When the aqueous conversion of [Co(C2H2N3)(H2O)5]⁺ (octahedral, quartet, ligand bound by 1 ring N) to [Co(C2H3N3)(OH)(H2O)3]⁺ (trigonal bipyramidal, quartet, ligand bound by 1 ring N, protonated at ring N) (balanced by liquid water; ligand, in any protonation state: 1,2,4-triazole) is calculated with LC-ωPBE-D3(BJ)/SMD//B3LYP-D4 with no outer waters (remark: not checked against measurements), the ΔG° at 25 °C is 12.0 kJ mol⁻¹.
When the aqueous conversion of [Pb(NH3)3(H2O)2]²⁺ (roughly square pyramidal, singlet) to [Pb(NH3)3(H2O)]²⁺ (seesaw, singlet) (atom balance closed with H2O(liq)) is calculated with r2SCAN-D4/SMD//B3LYP-D4 with no outer waters (remark: not checked against measurements), the ΔG° at 25 °C is -4.2 kJ mol⁻¹.
We ran r2SCAN-D4/SMD//B3LYP-D4 with no outer waters on the aqueous conversion of [PbCl2(H2O)] (trigonal pyramidal, singlet) to [PbCl2] (bent, singlet) (atom balance closed with H2O(liq)) (remark: not checked against measurements) and found that its ΔG° at 25 °C is 14.5 kJ mol⁻¹.
When the aqueous conversion of [VOF4(H2O)]⁻ (distorted octahedral, singlet) to [VOF4]⁻ (square pyramidal, singlet) (atom balance closed with H2O(liq)) is calculated with r2SCAN-D4/SMD//B3LYP-D4 with no outer waters (remark: not checked against measurements), the ΔG° at 25 °C is -4.6 kJ mol⁻¹.
When the aqueous conversion of [Cu(CH3S)(H2O)4]⁺ (square pyramidal, doublet, ligand bound by 1 thiol S) to [Cu(CH3S)(H2O)5]⁺ (octahedral, doublet, ligand bound by 1 thiol S) (balanced by liquid water; ligand, in any protonation state: methanethiolate) is calculated with ωB97M-V/SMD//B3LYP-D4 with no outer waters (remark: not checked against measurements), the ΔG° at 25 °C is 5.3 kJ mol⁻¹.
We ran r2SCAN-D4/SMD//B3LYP-D4 with no outer waters on the aqueous conversion of [Sn(OH)2(H2O)4]²⁺ (octahedral, singlet) to [Sn(OH)2(H2O)5]²⁺ (pentagonal bipyramidal, singlet) (atom balance closed with H2O(liq)) (remark: not checked against measurements) and found that its ΔG° at 25 °C is 8.3 kJ mol⁻¹.
When the aqueous conversion of [In(C2H7NO)(OH)(H2O)3]²⁺ (distorted octahedral, singlet, ligand bound by 1 alcohol OH and 1 amine N, protonated at coordinated alcohol O) to [In(C2H7NO)(OH)(H2O)4]²⁺ (octahedral, singlet, ligand bound by 1 amine N, protonated at alcohol O) (balanced by liquid water; ligand, in any protonation state: ethanolamine) is calculated with PBE0-D3(BJ)/SMD//B3LYP-D4 with no outer waters (remark: not checked against measurements), the ΔG° at 25 °C is 11.9 kJ mol⁻¹.
We ran r2SCAN-D4/SMD//B3LYP-D4 with no outer waters on the aqueous conversion of [In(C7H3NO4)(H2O)4]⁺ (pentagonal bipyramidal, singlet, ligand bound by 2 carboxyl O and 1 ring N) to [In(C7H3NO4)(H2O)3]⁺ (octahedral, singlet, ligand bound by 2 carboxyl O and 1 ring N) (balanced by liquid water; ligand, in any protonation state: dipicolinate) (remark: not checked against measurements) and found that its ΔG° at 25 °C is 15.1 kJ mol⁻¹.
We ran ωB97M-V/SMD//B3LYP-D4 with no outer waters on the aqueous conversion of [Zn(NH2OH)(H2O)5]²⁺ (octahedral, singlet, ligand bound by 1 amine N, protonated at O on N) to [Zn(NH2OH)(H2O)4]²⁺ (trigonal bipyramidal, singlet, ligand bound by 1 amine N, protonated at O on N) (balanced by liquid water; ligand, in any protonation state: hydroxylamine) (remark: not checked against measurements; a structure keeps a stray imaginary mode) and found that its ΔG° at 25 °C is 8.2 kJ mol⁻¹.
We ran PBE0-D3(BJ)/SMD//B3LYP-D4 with no outer waters on the aqueous conversion of [Ce(HSO4)(H2O)7]²⁺ (square antiprismatic, doublet, ligand bound by 1 sulfuryl O, protonated at sulfuryl O) to [Ce(HSO4)(H2O)8]²⁺ (tricapped trigonal prismatic, doublet, ligand bound by 1 sulfuryl O, protonated at sulfuryl O) (balanced by liquid water; ligand, in any protonation state: sulfate) (remark: not checked against measurements) and found that its ΔG° at 25 °C is 6.1 kJ mol⁻¹.
We ran LC-ωPBE-D3(BJ)/SMD//B3LYP-D4 with no outer waters on the aqueous conversion of [WO(OH)3(H2O)2] (distorted octahedral, doublet) to [WO(OH)3(H2O)] (trigonal bipyramidal, doublet) (atom balance closed with H2O(liq)) (remark: not checked against measurements) and found that its ΔG° at 25 °C is -9.9 kJ mol⁻¹.
When the aqueous conversion of [Ni(C2H4NO2)(H2O)4]⁺ (octahedral, triplet, ligand bound by 1 O on N and 1 carbonyl O, protonated at amide N) to [Ni(C2H4NO2)(H2O)3]⁺ (square pyramidal, triplet, ligand bound by 1 O on N and 1 carbonyl O, protonated at amide N) (balanced by liquid water; ligand, in any protonation state: acetohydroxamate) is calculated with r2SCAN-D4/SMD//B3LYP-D4 with no outer waters (remark: not checked against measurements; a structure keeps a stray imaginary mode), the ΔG° at 25 °C is 22.6 kJ mol⁻¹.
When the aqueous conversion of [Co(NH3)(H2O)5]²⁺ (octahedral, quartet) to [Co(NH3)(H2O)4]²⁺ (trigonal bipyramidal, quartet) (atom balance closed with H2O(liq)) is calculated with ωB97M-V/SMD//B3LYP-D4 with no outer waters (remark: not checked against measurements), the ΔG° at 25 °C is 18.9 kJ mol⁻¹.
We ran PBE0-D3(BJ)/SMD//B3LYP-D4 with no outer waters on the aqueous conversion of [Ag(C2H4NO2)(H2O)3] (distorted seesaw, singlet, ligand bound by 1 amine N) to [Ag(C2H4NO2)(H2O)] (T-shaped, singlet, ligand bound by 1 amine N and 1 carboxyl O) (balanced by liquid water; ligand, in any protonation state: glycinate) (remark: not checked against measurements) and found that its ΔG° at 25 °C is -14.4 kJ mol⁻¹.
We ran LC-ωPBE-D3(BJ)/SMD//B3LYP-D4 with no outer waters on the aqueous conversion of [MnF(OH)(H2O)4]⁺ (octahedral, quintet) to [MnF(OH)(H2O)3]⁺ (square pyramidal, quintet) (atom balance closed with H2O(liq)) (remark: not checked against measurements) and found that its ΔG° at 25 °C is 16.8 kJ mol⁻¹.
When the aqueous conversion of [Zn(C3H4N2)(OH)(H2O)3]⁺ (trigonal bipyramidal, singlet, ligand bound by 1 ring N, protonated at ring N) to [Zn(C3H3N2)(H2O)5]⁺ (octahedral, singlet, ligand bound by 1 ring N) (balanced by liquid water; ligand, in any protonation state: pyrazole) is calculated with r2SCAN-D4/SMD//B3LYP-D4 with no outer waters (remark: not checked against measurements), the ΔG° at 25 °C is 3.9 kJ mol⁻¹.
We ran LC-ωPBE-D3(BJ)/SMD//B3LYP-D4 with no outer waters on the aqueous conversion of [VO(H3SiO4)(OH)2] (tetrahedral, singlet, ligand bound by 1 O, protonated at O ×3) to [VO2(H3SiO4)(H2O)3] (octahedral, singlet, ligand bound by 1 O, protonated at O ×3) (balanced by liquid water; ligand, in any protonation state: silicate) (remark: not checked against measurements) and found that its ΔG° at 25 °C is 43.8 kJ mol⁻¹.
When the aqueous conversion of [Ti(C3H4O3)(OH)2(H2O)2] (distorted octahedral, singlet, ligand bound by 1 alcohol O and 1 carboxyl O) to [Ti(C3H5O3)(OH)3] (trigonal bipyramidal, singlet, ligand bound by 1 alcohol OH and 1 carboxyl O, protonated at coordinated alcohol O) (balanced by liquid water; ligand, in any protonation state: L-lactate) is calculated with r2SCAN-D4/SMD//B3LYP-D4 with no outer waters (remark: not checked against measurements), the ΔG° at 25 °C is 14.6 kJ mol⁻¹.
When the aqueous conversion of [Mg(C6H5O7)(H2O)3]⁻ (octahedral, singlet, ligand bound by 1 alcohol OH and 2 carboxyl O, protonated at coordinated alcohol O) to [Mg(C6H5O7)(H2O)2]⁻ (square pyramidal, singlet, ligand bound by 1 alcohol OH and 2 carboxyl O, protonated at coordinated alcohol O) (balanced by liquid water; ligand, in any protonation state: citrate) is calculated with LC-ωPBE-D3(BJ)/SMD//B3LYP-D4 with no outer waters (remark: not checked against measurements), the ΔG° at 25 °C is 13.7 kJ mol⁻¹.
When the coordination change from octahedral [ZrF2(OH)3(H2O)]⁻ to trigonal bipyramidal [ZrF2(OH)3]⁻ in aqueous medium (spin multiplicity 1 for both) (atom balance closed with H2O(liq)) is calculated with ωB97M-V/SMD//B3LYP-D4 with no outer waters (remark: not checked against measurements), the ΔG° at 25 °C is 5.1 kJ mol⁻¹.
When the aqueous conversion of [Cu(CH3S)(H2O)4]⁺ (square pyramidal, doublet, ligand bound by 1 thiol S) to [Cu(CH3S)(H2O)3]⁺ (tetrahedral, doublet, ligand bound by 1 thiol S) (balanced by liquid water; ligand, in any protonation state: methanethiolate) is calculated with r2SCAN-D4/SMD//B3LYP-D4 with no outer waters (remark: not checked against measurements), the ΔG° at 25 °C is -1.1 kJ mol⁻¹.
We ran r2SCAN-D4/SMD//B3LYP-D4 with no outer waters on the aqueous conversion of [Cu(C6H4NO2)(H2O)4]⁺ (octahedral, doublet, ligand bound by 1 carboxyl O and 1 ring N) to [Cu(C6H4NO2)(H2O)2]⁺ (square planar, doublet, ligand bound by 1 carboxyl O and 1 ring N) (balanced by liquid water; ligand, in any protonation state: picolinate) (remark: not checked against measurements) and found that its ΔG° at 25 °C is 11.2 kJ mol⁻¹.
When the aqueous conversion of [Zn(C2H4NO2)2(H2O)2] (octahedral, singlet, ligand bound by 2 amine N and 2 carboxyl O) to [Zn(C2H4NO2)2] (tetrahedral, singlet, ligand bound by 2 amine N and 2 carboxyl O) (balanced by liquid water; ligand, in any protonation state: glycinate) is calculated with PBE0-D3(BJ)/SMD//B3LYP-D4 with no outer waters (remark: not checked against measurements), the ΔG° at 25 °C is -11.1 kJ mol⁻¹.
When the aqueous conversion of [Zr(OH)5(H2O)]⁻ (distorted octahedral, singlet) to [Zr(OH)5]⁻ (trigonal bipyramidal, singlet) (atom balance closed with H2O(liq)) is calculated with ωB97M-V/SMD//B3LYP-D4 with no outer waters (remark: not checked against measurements), the ΔG° at 25 °C is 1.7 kJ mol⁻¹.
We ran PBE0-D3(BJ)/SMD//B3LYP-D4 with no outer waters on the aqueous conversion of [Fe(H2NSO3)(H2O)5]²⁺ (octahedral, sextet, ligand bound by 1 sulfuryl O) to [Fe(H3NSO3)(OH)(H2O)4]²⁺ (octahedral, sextet, ligand bound by 1 sulfuryl O, protonated at amide N) (balanced by liquid water; ligand, in any protonation state: sulfamate) (remark: not checked against measurements) and found that its ΔG° at 25 °C is 10.0 kJ mol⁻¹.
When the aqueous conversion of [MoCl3(OH)(H2O)2] (octahedral, triplet) to [MoCl3(OH)(H2O)2] (octahedral, singlet) is calculated with ωB97M-V/SMD//B3LYP-D4 with no outer waters (remark: not checked against measurements), the ΔG° at 25 °C is 68.4 kJ mol⁻¹.
When the aqueous conversion of [Ga(C4H5O6)(H2O)5]²⁺ (octahedral, singlet, ligand bound by 1 carboxyl O, protonated at alcohol O ×2 and carboxyl O) to [Ga(C4H5O6)(H2O)4]²⁺ (octahedral, singlet, ligand bound by 1 alcohol OH and 1 carboxyl O, protonated at alcohol O, carboxyl O and coordinated alcohol O) (balanced by liquid water; ligand, in any protonation state: L-tartrate) is calculated with ωB97M-V/SMD//B3LYP-D4 with no outer waters (remark: not checked against measurements), the ΔG° at 25 °C is 4.7 kJ mol⁻¹.
We ran r2SCAN-D4/SMD//B3LYP-D4 with no outer waters on the aqueous conversion of [Ru(SO4)(H2O)5]⁺ (octahedral, doublet, ligand bound by 1 sulfuryl O) to [Ru(HSO4)(OH)(H2O)4]⁺ (octahedral, doublet, ligand bound by 1 sulfuryl O, protonated at sulfuryl O) (balanced by liquid water; ligand, in any protonation state: sulfate) (remark: not checked against measurements) and found that its ΔG° at 25 °C is 7.7 kJ mol⁻¹.
We ran PBE0-D3(BJ)/SMD//B3LYP-D4 with no outer waters on the aqueous conversion of [Cr(H2O)6]²⁺ (octahedral, quintet) to [Cr(H2O)4]²⁺ (square planar, quintet) (balanced by liquid water) (remark: not checked against measurements) and found that its ΔG° at 25 °C is 12.7 kJ mol⁻¹.
When the aqueous conversion of [Y(C6H5O7)(H2O)5] (dodecahedral, singlet, ligand bound by 1 alcohol OH and 2 carboxyl O, protonated at coordinated alcohol O) to [Y(C6H5O7)(H2O)4] (capped trigonal prismatic, singlet, ligand bound by 1 alcohol OH and 2 carboxyl O, protonated at coordinated alcohol O) (balanced by liquid water; ligand, in any protonation state: citrate) is calculated with r2SCAN-D4/SMD//B3LYP-D4 with no outer waters (remark: not checked against measurements), the ΔG° at 25 °C is 14.9 kJ mol⁻¹.
We ran ωB97M-V/SMD//B3LYP-D4 with no outer waters on the aqueous conversion of [TaO(H3SiO4)(OH)3(H2O)]⁻ (distorted octahedral, singlet, ligand bound by 1 O, protonated at O ×3) to [TaO(H3SiO4)(OH)3]⁻ (square pyramidal, singlet, ligand bound by 1 O, protonated at O ×3) (balanced by liquid water; ligand, in any protonation state: silicate) (remark: not checked against measurements) and found that its ΔG° at 25 °C is 4.2 kJ mol⁻¹.
We ran r2SCAN-D4/SMD//B3LYP-D4 with no outer waters on the aqueous conversion of [Co(CH2N5)(OH)(H2O)3] (trigonal bipyramidal, quartet, ligand bound by 1 ring N) to [Co(CH2N5)(OH)(H2O)4] (octahedral, quartet, ligand bound by 1 ring N) (balanced by liquid water; ligand, in any protonation state: 5-aminotetrazolate) (remark: not checked against measurements) and found that its ΔG° at 25 °C is 7.6 kJ mol⁻¹.